1. ordered Ba<sub>0.5</sub>Sr<sub>0.5</sub>RuTeO<sub>6</sub> (space group #5): SevenNet-l3i5 (machine-learned potential) bulk modulus K 84 GPa
2. LaNiCu<sub>2</sub> intermetallic (space group #2), (1 1 0) face, 12.1 Å slab: PBEsol work function Φ 3.18 eV
3. Pb<sub>7</sub>S<sub>5</sub>Se<sub>2</sub> (space group #139), neutral point defect Va<sub>S</sub> (site 1 of 3), 28 atoms per supercell, pure elements as reference: r2SCAN (remark: doubtful: it includes the strain energy of another functional's geometry) formation enthalpy 2.22 eV
4. Mg<sub>4</sub>RhPd<sub>2</sub>Ag intermetallic (space group #166): PBEsol average DOS within approximately ±0.4 eV of the Fermi level 0.399 states/eV per atom
5. CoPt<sub>3</sub> intermetallic (space group #221), (1 1 1) face, 4.4 Å slab: PBEsol net magnetization 0.74 μB per atom
6. La<sub>5</sub>GaTe<sub>8</sub> (lanthanum gallium telluride) (space group #82), neutral point defect Va<sub>La</sub> (site 1 of 2), 28 atoms per supercell, pure elements as reference: r2SCAN formation enthalpy 6.00 eV
7. AgMg<sub>2</sub>O<sub>6</sub>I (space group #146): r²SCANh calculated widest band gap in the vicinity of the Fermi level 2.195 eV, calculated E<sub>LUMO</sub> − E<sub>HOMO</sub> 1.975 eV
8. TiPdAu<sub>2</sub> intermetallic (space group #59): TM average DOS within approximately ±0.2 eV of the Fermi level 0.621 states/eV per atom
9. wolframite-type GaTaO4 (space group P2/c), Zn substituting for Ta, 1 in 4: r2SCAN total spin magnetic moment of the cell 3 Bohr magnetons, largest single-site spin moment (m<sub>max</sub>) 0.757 Bohr magnetons
10. Mg<sub>2</sub>ZnN<sub>2</sub> (magnesium zinc nitride) (space group #139), (1 1 0) face, 11.1 Å slab: r²SCAN+D3(BJ)-ATM IP 4.47 eV
11. IrIn2 (space group I4/mcm), (101) surface, 4.3 Å film: r2SCAN average DOS within approximately ±0.2 eV of the Fermi level 0.403 states/eV per atom
12. low-cristobalite beryllium fluoride, (0 0 1) face, 8.3 Å slab: r2SCAN calculated direct gap E<sub>g</sub>,dir 7.984 eV
13. Ca<sub>2</sub>LaAg<sub>2</sub>Ge<sub>2</sub> (calcium lanthanum silver germanide) (space group #166), (11-20) face, 9.1 Å slab: PBEsol surface formation energy 0.98 J m⁻²
14. Ba3Zn4Ge2 (space group C2/m), neutral Ba vacancy (site 2 of 2), 27-atom cell: r2SCAN average DOS within approximately ±0.4 eV of the Fermi level 0.497 states/eV per atom
15. CaMgTaN<sub>3</sub> (calcium magnesium tantalum nitride) (space group #11): PET-MAD-S 1.6 (machine-learned potential) min. optical phonon freq. at Γ (imag. as negative) 32.18 cm^-1
16. Zn6S5Se (space group P31m), neutral Zn vacancy (site 2 of 3), 36-atom cell: PBEsol (remark: doubtful) total spin magnetic moment of the cell 0.218 Bohr magnetons, largest single-site spin moment (m<sub>max</sub>) 0.051 Bohr magnetons
17. Ta13W3 (space group Amm2), neutral Ta vacancy (site 3 of 7), 32-atom cell, Ta-rich: r²SCAN+D3(BJ)-ATM (remark: doubtful: it includes the strain energy of another functional's geometry) formation enthalpy 3.84 eV
18. LiCu<sub>3</sub> intermetallic (space group #221): PBEsol cell volume per atom 11.4 Å^3/atom
19. Lu<sub>2</sub>ZrO<sub>5</sub> (lutetium zirconium oxide) (space group #63), (1 1 0) face, 7.6 Å slab: HSE06 IP 6.63 eV
20. Hf<sub>2</sub>Ir<sub>6</sub>B (hafnium iridium boride) (space group #225): HSE06 ΔE<sub>f</sub> -1.05 eV/atom
21. Nb<sub>5</sub>Ir<sub>4</sub>Rh intermetallic (space group #123), point defect Pt<sub>Rh</sub>, 1 out of 4: r2SCAN unit cell dimension a 2.857 Å, cell length c 19.38 Å, average bond length at the dopant site (12 nearest neighbors) 2.832 Å, atomic volume change ΔΩ/Ω<sub>0</sub> 0.175 %
22. Pb<sub>7</sub>S<sub>2</sub>Se<sub>5</sub> (space group #12), neutral point defect Va<sub>Pb</sub> (site 1 of 4), 42 atoms per supercell, pure elements as reference: r²SCAN+rVV10 formation enthalpy 2.47 eV
23. HfSiC2 (space group P-4m2), P substituting for Si, 1 in 8: vdW-DF3-opt1 calculated E<sub>LUMO</sub> − E<sub>HOMO</sub> 0.000 eV
24. Ti<sub>2</sub>Rh<sub>3</sub> intermetallic (space group #139): PBEsol (remark: without LO-TO splitting) highest optical phonon frequency at Γ 290 cm^-1